When the (001) surface of Ni4AgS8 (F-43m) (14.4 Å film) is calculated with GGA-PBEsol, the computed band-gap energy is 0.00 eV.
We ran GGA-PBEsol on the (110) facet of tetragonal Pt₄Pd₄Zn (I4/mmm, No. 139) (5.8 Å film) and found that its computed band-gap energy is 0.00 eV.
When tetragonal Ti₄Ga₅Sn (P4/m, No. 83) is calculated with HSEsol, the computed band-gap energy is 0.00 eV.
When the (100) surface of Cu3In (I4/mmm) (5.7 Å film) is calculated with HSE, the computed band-gap energy is 0.00 eV.
When tetragonal ZrPd₆Sb (P4/mmm, No. 123) is calculated with HSE, the computed band-gap energy is 0.00 eV.
When the (100) facet of orthorhombic ScAgGa (Immm, No. 71) (6.7 Å film) is calculated with HISS, the computed band-gap energy is 0.00 eV.
When the (112̄0) facet of rhombohedral AgCu (R3̄m, No. 166) (5.5 Å film) is calculated with rMS-RPBEl, the computed band-gap energy is 0.00 eV.
We ran LDA on a (101̄1) thin film of IrRh₂In₄ (about 8 Å thick (on the ordered crystal's own axes), with Ga for the outermost In) and found that its computed band-gap energy is 0.00 eV.
When the (100) facet of tetragonal Ag₂CdSiTe₄ (I4̄2m, No. 121) (15.7 Å film) is calculated with HSE, the computed band-gap energy is 1.49 eV.
We ran r2SCAN+SOC on the (101̄0) facet of rhombohedral Sc₄RhAu₂Ag (R3̄m, No. 166) (4.1 Å film) and found that its computed band-gap energy is 0.00 eV.
When tetragonal TiRh₃In₂ (P4/mmm, No. 123) is calculated with LDA, the computed band-gap energy is 0.00 eV.
When the (100) facet of monoclinic NbW₃Mo₆ (P2₁/m, No. 11) (14.9 Å film) is calculated with HSE, the computed band-gap energy is 0.00 eV.